{"compound": "amorphous indium-zinc oxide (2:1 In:Zn)", "system": "O atom (bonded to 2 In and 1 Zn; 2.83 Å from the defect) at interstitial H (charge -1; as a hydroxyl; nearest metals In at 2.6 Å, In at 2.8 Å, In at 2.8 Å, In at 2.8 Å and In at 3.2 Å)", "method": "r2SCAN", "remark": "not checked against measurements; a learned potential made the glass; it may ionize in a larger cell; metals trap two of the electrons, and in HSE06 such forms are almost never as stable as charge +1; includes a lasting rearrangement of the glass; without the cell's charged background, about 0.2 eV higher per unit of positive charge; with the core hole its sign may differ", "initial-state O 1s binding-energy shift (relative to its element's mean in the defect-free film) [eV]": -0.05, "initial-state O 1s binding-energy shift (relative to the same atom without the defect) [eV]": 0.01}